Simulation summary

GeBi2Se2Te2 (space group Imm2), at 2 GPa by r²SCAN → calculated electronic band gap 0.0 eV
ordered MgSe₀.₈Te₀.₂ (space group I4̄m2) by revPBE+D3(BJ) → atomic volume 27 Å³/atom
zinc indium sulfide, freestanding sheet, under an in-plane biaxial strain of +2.4% by PBE+D4 (remark: doubtful) → work function φ 4.5 eV
ZrPtS4 (space group P2/m) by rev-vdW-DF2 → calculated direct gap Eg,dir 0.775 eV
MoS2, sheet, +1.5% biaxial strain in its plane by GGA-PBEsol → electron affinity (EA) 4.4 eV
ReO3-type tungsten trioxide, -3% (110) biaxial strain by HSE06@PBE → calculated electronic band gap 2.1 eV [measured: unstrained WO3 (P21/c): band gap 2.6 eV (bulk)]
ordered GaTe₀.₅Se₀.₅ (space group P3m1) by DFT-LDA (remark: doubtful: it includes the strain energy of another functional's geometry) → relative energy taking the P6̄m2 atomic ordering with 30% unlike-species pairs as zero 0.019 meV/atom
Cs2Pt3S2Se2 (space group Fmm2), +3% uniaxial strain along [100] by GGA-PBEsol → distance from platinum to the furthest atom in its first coordination sphere 2.466 angstrom, strain averaged over the two transverse directions -1.041 %
BaTiV₂O₈ (space group I4̄m2), pressurized to 3 GPa by DFT-LDA → a-axis lattice constant 7.133 angstrom, unit-cell parameter c 6.011 angstrom, crystal density 4.507 g/cm^3, nearest-neighbor distance averaged over all atoms 1.806 angstrom, shortest Ti nearest-neighbour distance 2.105 angstrom, distance from titanium to the furthest atom in its first coordination sphere 2.174 angstrom
lithium niobate (space group C2/m) by HSE06@PBE → calculated electronic band gap 5.5 eV [measured: LiNbO3 (R3c): band gap 4.19 eV (ultraviolet reflectivity)]
MgZn₅O₆ (space group P4̄m2), -0.75% axial strain in the [100] direction by PBE+D3 → calculated electronic band gap 0.9 eV
awaruite (FeNi₃) by r²SCAN → Fermi-level density of states 0.625 states/eV per atom, spin polarization near the Fermi level -58.55 %, maximum site-projected spin moment 3.187 Bohr magnetons [measured: ordered moment 3 μB (for Fe, ordered alloy, approximate value, neutron scattering)]